cubic BN, Cr(B) center, charge state -1, S = 2, approximately Cs symmetry by HSE06 => total net spin on boron atoms 0.33 electrons, total net spin on chromium atoms 3.27 electrons, total net spin on nitrogen atoms 0.40 electrons